First-principles data

Within a collision-limit estimate on ωB97M(2)//PBE0-D3(BJ), the gas-phase reaction Hf(NEtMe)(OMe)3 → Hf(NEtMe)(OMe)2 + OMe (remark: not checked against measurements) is found to have a log10 of an upper bound on the high-pressure rate constant in s⁻¹ (200 °C) of -35.0, a log10 of an upper bound on the high-pressure rate constant in s⁻¹ (300 °C) of -25.5 and a log10 of an upper bound on the high-pressure rate constant in s⁻¹ (400 °C) of -18.9.
SiI4 adsorbed on a free monolayer of MoS2 (coverage 0.72 per nm², intact) was studied in r2SCAN+rVV10, where its net Bader charge on the adsorbate equals 0.05 e and its vacuum level shift on adsorption equals -0.10 eV.
The antiphase boundary on (110) in cubic CdTe (cadmium telluride) [F$\bar{4}$3m, no. 216] (one fault every 30 Å, translated parallel to the plane from the ideal position, compressed 3% perpendicular to it at constant stress, mechanical work included) was studied in r2SCAN (remark: not checked against measurements), where its calculated band gap narrowing equals 0.562 eV, its valence band edge relative to the perfect crystal's equals 0.423 eV and its conduction band edge relative to the perfect crystal's equals -0.139 eV.
Within r2SCAN, the Σ59 (553)[1-10] symmetric tilt grain boundary in CsCl-type RhAl (remark: not checked against measurements) is found to have a work of separation of 3.16 J/m².
Within r2SCAN ΔSCF, Si on La's site in hexagonal La2O3 [P-3m1] (charge -1, atom: O with 1 Si at 1.73 Å and 3 La at 2.51 to 2.75 Å, 1.7 Å from the defect) (remark: such values missed their lab check) is found to have a core-level O 1s binding-energy shift (relative to the same site in the perfect crystal) of 0.60 eV, a core-level O 1s binding-energy shift (relative to the mean over O's sites in the perfect crystal) of 0.73 eV, an initial-state part of the O 1s shift (relative to the same site in the perfect crystal) of 0.38 eV and a final-state (screening) part of the O 1s shift (relative to the same site in the perfect crystal) of 0.22 eV.
Within r2SCAN+rVV10, SiMe3(OH) adsorbed on hydroxylated monoclinic HfO2(-111), with 2.3 terminal OH and 2.3 bridging OH per nm² (0.76 intact molecules per nm²) is found to have a shortest bond from adsorbate O to surface Hf of 2.26 Å, a shortest hydrogen bond (O-H···O, from the adsorbate's H to the acceptor) of 1.54 Å, a largest change in O-H bond length on adsorption of 0.066 Å and a largest change in Si-O bond length on adsorption of 0.020 Å.
the reaction Ru(C2H5)Cp(CO)2* → RuCp(CO)2* + C2H5* on Ru(0001) precovered with 10.1 O per nm² (surface cell area 1.59 nm²) was studied in RPBE//rev-vdW-DF2 (remark: any barrier to entering the layer is left out; the top lies below the separated reactants or products), where its energy of the transition state relative to the gas-phase reactant equals 1.41 eV.
Within LDA, scandium-doped, cation-deficient ZnO, hexagonal BN-like polymorph with planarity enforced, 4.17% dopant and 2.08% compensating vacancies on cation sites (fully relaxed Zn$_{45}$Sc$_{2}$O$_{48}$ supercell, one special quasi-random structure) (remark: not checked against measurements) is found to have an energy relative to the wurtzite phase of 91.7 meV per formula unit.
An O atom (bonded to 3 In and 1 Zn; 3.18 Å from the defect) at an O vacancy holding one H (charge +1; as H on metal; the missing O was bonded to 1 In, 1 Ga and 2 Zn; nearest metals Ga at 1.9 Å, Zn at 2.0 Å, In at 2.1 Å, Zn at 2.6 Å and Ga at 3.5 Å) in amorphous InGaZnO$_{4}$ quenched at 270 K/ps was studied in HSE06 on r2SCAN geometries (remark: such values missed their lab check; a learned potential made the glass), where its quadrupole coupling C_Q of ¹⁷O equals 2.76 MHz.
Within r2SCAN+rVV10, a (001)-oriented rock-salt MgO/BeO superlattice (alternating 7 and 1 cation planes, zero stress) (remark: not checked against measurements) is found to have an energy relative to 0.875 rock-salt MgO + 0.125 wurtzite BeO of 150.7 meV per formula unit.
Within CCSD(T)//PBE0-D3(BJ), the gas-phase reaction CdF → Cd + F is found to have a bond dissociation enthalpy at 298 K of 232.6 kJ/mol.
bcc barium metal (relaxed using the r2SCAN functional) was studied in r2SCAN + Boltzmann transport with a constant mean free path (remark: this method missed its lab check; the structure isn't fully relaxed), where its ordinary weak-field Hall coefficient at 295 K (negative if electron-like) equals 6.37 ×10⁻¹⁰ m³/C.
Within LAK on r2SCAN geometries, an O atom (bonded to 3 In and 1 Ga; 3.02 Å from the defect) at an O vacancy holding one H (charge +1; as H on metal; the missing O was bonded to 3 In and 1 Ga; nearest metals Ga at 1.9 Å, In at 2.2 Å, In at 2.4 Å, In at 2.5 Å and Ga at 3.4 Å) in non-crystalline In–Ga–Zn oxide with [In]:[Ga]:[Zn] = 2:1:2 (remark: such values missed their lab check; a learned potential made the glass) is found to have a quadrupole coupling C_Q of ¹⁷O of -2.00 MHz.
Within PBEsol, F migration by the interstitial mechanism in NiSi2 [Fm-3m] (path: the lowest for long-range travel) (remark: not checked against measurements) is found to have a migration barrier of 1.19 eV, a migration volume (positive if pressure raises the barrier) of 7.5 Å³, a slope of the migration barrier with tensile biaxial strain in the (001) plane (minimum over orientations) of -108 meV/%, a slope of the migration barrier with tensile biaxial strain in the (001) plane (maximum over orientations) of -10 meV/%, a slope of the migration barrier with tensile strain under uniaxial stress along [100] (minimum over orientations) of -32 meV/% and a slope of the migration barrier with tensile strain under uniaxial stress along [100] (maximum over orientations) of 25 meV/%.
Sr and Zr co-doped wurtzite AlN (4.17% and 4.17% of cation sites, respectively) (zero stress, single Al$_{44}$Sr$_{2}$Zr$_{2}$N$_{48}$ SQS, monodomain state) was studied in PBEsol (remark: not checked against measurements), where its elastic constant C11 equals 330 GPa, its elastic constant C12 equals 134 GPa, its elastic constant C13 equals 112 GPa, its elastic constant C33 equals 303 GPa and its elastic constant C44 equals 97 GPa.
Within transition-state theory on r2SCAN+rVV10, the reaction O-H* + Hf(NMe2)4 → O-Hf(NMe2)3* + HNMe2 (Hf(NMe2)4 = tetrakis(dimethylamido)hafnium) at a full inhibitor layer of acetic acid (bound by AcOH + OH* → C2H3O2* + H2O; 4.5 per nm²), less one molecule per cell, on hydroxylated m-ZrO$_{2}$($\bar{1}$11) surface (4.5 bridging OH/nm²) (at a gas pressure of 10 Pa, in a 1.33 nm² simulation cell) (remark: not checked against measurements; from a constrained structure, not a true saddle; with estimated vibrations) is found to have a log10 of the reverse rate constant in s⁻¹ (250 °C) of 9.7 and a log10 of the reaction probability per collision (250 °C) of -2.0.
atomic Cl adsorbed on Al/Sc-terminated Al3Sc(111) was studied in r2SCAN+rVV10//rev-vdW-DF2 (remark: the same calculation in rev-vdW-DF2 missed its lab check on binding energies), where its harmonic free energy of adsorption at 10 Pa (200 °C) equals -3.10 eV, its harmonic free energy of adsorption at 10 Pa (300 °C) equals -2.90 eV and its harmonic free energy of adsorption at 10 Pa (400 °C) equals -2.70 eV.
Within harmonic transition-state theory on r2SCAN+rVV10//rev-vdW-DF2, the surface step WCl$_{2}$* + H* → WCl* + HCl* on the (110) face of tungsten (remark: the same calculation in rev-vdW-DF2 missed its lab check on barriers; only an estimate, as no saddle converged) is found to have a log10 of the forward rate constant in s⁻¹ (200 °C, per site at unit coverages) of -16.5, a log10 of the forward rate constant in s⁻¹ (300 °C, per site at unit coverages) of -10.9, a log10 of the forward rate constant in s⁻¹ (400 °C, per site at unit coverages) of -6.9 and a log10 of the backward rate constant in s⁻¹ (300 °C, per site at unit coverages) of 9.8.
one Hf atom filling a single Ta vacancy 3.3 Å beneath the Si-terminated (10$\bar{1}$2) facet of TaSi$_{2}$ was studied in BEEF-vdW on rescaled rev-vdW-DF2 geometries (remark: the same calculation in rev-vdW-DF2 missed its lab check on pure metals), where its substitution energy (Hf taken from solid Hf, Ta returned to solid Ta) equals 0.00 eV and its segregation energy (from the like site 4.2 Å deep, negative if this site is favored) equals -0.07 eV.
Ni(EtCp)2 adsorbed on Ni(111) was studied in rev-vdW-DF2 (remark: this method missed its lab check), where its adsorption energy (negative if bound) equals -2.01 eV and its formation energy (against Ni(s), CH4(g) and H2(g)) equals 13.11 eV.
SiH3CH3 adsorbed on Ni-terminated δ-Ni2Si(100) (axes b < a < c) was studied in RPBE//rev-vdW-DF2 (remark: the same calculation in rev-vdW-DF2 missed its lab check on binding energies), where its harmonic free energy of adsorption at 10 Pa (200 °C) equals 0.15 eV, its harmonic free energy of adsorption at 10 Pa (300 °C) equals 0.39 eV and its harmonic free energy of adsorption at 10 Pa (400 °C) equals 0.63 eV.
the reaction Mo((CH3)3CN)2Cl2(g) → Mo(s) + 2 CH3C(CH2)CH3(g) + N2(g) + 2 HCl(g) was studied in CCSD(T) with measured sublimation enthalpies, where its reaction enthalpy at 298 K equals 1.45 eV.
polar orthorhombic (Pca21) Hf$_{0.5}$Zr$_{0.5}$O$_{2}$ with Ge on 6.25% of the cation sites (Hf$_{15}$Zr$_{15}$Ge$_{2}$O$_{64}$ SQS (one configuration), (111) film strained biaxially by -1%, collective polarization reversal, anions crossing the cation planes, Pbcm-mediated) was studied in r2SCAN (remark: the same calculation in r2SCAN+rVV10 missed its lab check; real films switch at far lower fields), where its intrinsic coercive field from the path's steepest slope (forward) equals 18.7 MV/cm and its intrinsic coercive field from the path's steepest slope (backward) equals 19.2 MV/cm.
Within ωB97X-D3(BJ), gaseous TiOBr (name: bromooxotitanium) is found to have a zero-point energy of 0.092 eV.
the gas-phase reaction of MoCl$_{4}$ with NH$_{3}$ giving the oxidative-addition product MoH(NH$_{2}$)Cl$_{4}$ was studied in PW6B95-D3(BJ)//ωB97X-D3(BJ) (remark: the same calculation in ωB97M-V missed its lab check on transition metals' reaction enthalpies; a species has a lower, rearranged form), where its reaction enthalpy at 298 K equals 110.1 kJ/mol.
Within r2SCAN, an O atom (bonded to 2 In and 2 Ga; 2.54 Å from the defect) at interstitial H (charge -1; as a hydroxyl; nearest metals Zn at 2.4 Å, Ga at 2.5 Å, In at 2.7 Å, In at 2.7 Å and In at 2.7 Å) in amorphous In-Ga-Zn oxide (In:Ga:Zn = 2:1:3) (remark: not checked against measurements; a learned potential made the glass; metals trap two of the electrons, and in HSE06 such forms are almost never as stable as charge +1; includes a lasting rearrangement of the glass; without the cell's charged background, about 0.2 eV higher per unit of positive charge; with the core hole its sign may differ) is found to have an initial-state O 1s binding-energy shift (relative to its element's mean in the defect-free film) of -0.15 eV and an initial-state O 1s binding-energy shift (relative to the same atom without the defect) of 0.07 eV.
the gas-phase reaction MoCp2H2 + H2 → MoCpH3 + CpH was studied in CCSD(T)//PBE0-D3(BJ) (remark: not checked against measurements; the saddle lies below the separated products; the products need a change of spin; oxidative addition wasn't searched), where its activation enthalpy at 298 K (one step, from separated reactants) equals 219.1 kJ/mol.
Within rev-vdW-DF2, Na adatom on a freestanding h-BN monolayer (remark: not checked against measurements) is found to have a binding energy of the free neutral atom to the sheet (positive if bound) of 0.15 eV.
formation of rearranged SnO(OH)⁺ from SnO(OH)$_{2}$ by electron impact in the gas phase (other products: OH + 2e⁻) was studied in B2GP-PLYP-D3(BJ)//ωB97X-D3(BJ) (remark: not checked against measurements), where its thermochemical threshold energy at 0 K equals 11.83 eV.
Within ωB97M-V/SMD//B3LYP-D4 with no outer waters, the aqueous conversion of [TiO(C2H5NO2)(H2O)4]²⁺ (distorted octahedral, singlet, ligand bound by 1 carboxyl O, protonated at amine N) to [Ti(C2H6NO2)(OH)3(H2O)2]²⁺ (octahedral, singlet, ligand bound by 1 carboxyl O, protonated at amine N and carboxyl O) (balanced by liquid water; ligand, in any protonation state: glycinate) (remark: not checked against measurements) is found to have a standard Gibbs energy change at 25 °C of 1.0 kJ/mol.
Within PBE0-D3(BJ) on r2SCAN+rVV10 geometries, one He atom in SiO$_{2}$ in the amorphous state (diffusion bottleneck of a single cell, in an Si7O7 ring, centered 2.12 Å from the closest atom of the guest-free glass, closest contact d(He–O) = 2.35 Å) (remark: not checked against measurements; a learned potential made the glass) is found to have a barrier to permeation (highest point of the easiest path through the glass, relative to the free gas) of 0.17 eV and a barrier to diffusion (highest point of the easiest path through the glass, relative to the lowest site) of 0.23 eV.
Within HSE06-D3(BJ)//r2SCAN+rVV10, the etch step (*N)2(*NH)SiBr + HF(g) + H2O(g) → (*N)2(*NH)SiF + HBr(g) + H2O(g) (HF replacing Br, with H2O as the proton's relay) on NH$_{2}$/NH-terminated β-Si$_{3}$N$_{4}$(0001) (6.0 NH$_{2}$/nm², 6.0 NH/nm²) (1.50 nm² surface cell) (remark: the saddle covers only part of the step) is found to have a calculated gap of the thin slab with its surface states (at the transition state) of 3.78 eV.